We ran HSE06 hybrid DFT on LuSb2O4Cl (P4/mmm) and found that its theoretical smallest direct gap is 2.45 eV. When rhombohedral Cu2V2Ti3C3 (R3m, no. 160) is calculated with a learned potential, on a structure that the potential relaxed and DFT didn't, the volume after relaxation with a machine-learning interatomic potential instead of DFT is 11.73 Å^3/atom, the E_f (MLIP energy and geometry, not DFT-relaxed) is -0.481 eV per atom and the ML-potential decomposition energy (negative if stable, structure relaxed by the potential and not by DFT) is 90 meV per atom. When tetragonal PtAcP (I41md, no. 109) is calculated with r2SCAN meta-GGA, the formation energy is -1.5 eV per atom. When orthorhombic SnInPt2La2Ge2(001) surface (Immm, no. 71) is calculated with the study of adsorption in BEEF-vdW (on RPBE's structures), the σ_BEEF-vdW(ΔE_ads(H)) is 0.12 eV. We ran r2SCAN meta-GGA on hexagonal SnAu5(21-30) surface (P-62m, no. 189) and found that its surface energy γ is 0.6 J/m2. When ZrRh3B (Pm-3m) is calculated with r²SCAN+rVV10, the formation energy is -0.8 eV per atom. When threefold-coordinated oxygen vacancy adjacent to Mg in polar HfO2 at Δμ(O) = −2 eV is calculated with HSE06 hybrid DFT, the relaxation energy E_rel of the first electron is 1.21 eV, the optical ionisation energy of the first captured electron is 2.88 eV and the E_bind is 1.75 eV. When trigonal BiSiI (P3m1, no. 156) is calculated with r²SCAN+rVV10, the mean atomic volume is 35 Å^3/atom.